Computed values

With a learned potential, on slabs that it relaxed and DFT didn't, we obtain for Sc3Ir2In3 (P-62m) an area-weighted surface energy of the Wulff shape (MLIP-relaxed slabs, no DFT relaxation) of 1.54 J/m2, a surface area share of the dominant form in the equilibrium morphology (slabs relaxed by ML potential, not DFT) of 43 %, an equilibrium morphology flatness from MLFF-optimised slabs without DFT re-optimisation of 1, an elongation of the equilibrium crystal shape from slabs relaxed with a machine-learned potential rather than DFT of 1.04 and a sphericity Ψ of the Wulff construction from slabs optimized with a machine-learned interatomic potential and not with DFT of 0.95.